Computed values

cubic metallic rhodium [Fm-3m], [221] tensile deformation with full transverse and shear relaxation
functional: DFT-r2SCAN
minimum eigenvalue of the acoustic tensor at 5% tensile strain: 76.8 GPa
minimum eigenvalue of the acoustic tensor at 7.5% tensile strain: 33.2 GPa

Al3Sc [Pm-3m], L12 structure, in shear on (001) along [110], other stresses relaxed
functional: DFT-r2SCAN
stiffness of the softest long-wavelength acoustic mode at a shear strain of 14%: 27.7 GPa
stiffness of the softest long-wavelength acoustic mode at a shear strain of 21%: 9.7 GPa

hexagonal carborundum [P63mc], 6H, tensile loading ∥ [2-1-10], uniaxial stress state
functional: DFT-r2SCAN
minimum eigenvalue of the acoustic tensor at 22.5% tensile strain: 37.6 GPa

cubic ruthenium monosilicide [Pm-3m], (110)[001] shear at a constant hydrostatic pressure of 8 GPa, other stress components relaxed, stress and strain relative to the hydrostatic state
functional: DFT-r2SCAN
remark: past the first instability in r2SCAN
stiffness of the softest long-wavelength acoustic mode at a shear strain of 14%: 73.6 GPa
stiffness of the softest long-wavelength acoustic mode at a shear strain of 24.5%: 26.0 GPa